Computed values

At the rev-vdW-DF2 level, ordered GeS0.375Se0.375Te0.25 (Pm) shows a computed bandgap of 0.36 eV. According to PBE, TiNiAl (P3m1) has an electronic DOS in a window of about ±0.2 eV centered on the Fermi energy of 1.065 states/eV per atom and an average vF of 2.343 10⁵ m/s. According to PET-OMat-S (machine-learned potential), CaFe2HfO6 (R32) has a mean atomic volume of 11.4 A^3/atom. At the GW (G0W0@PBEsol) level, KLiSnN2 (P-4m2) (+1% (100) biaxial strain, out-of-plane dimension fixed) shows a computed min. direct gap of 1.311 eV.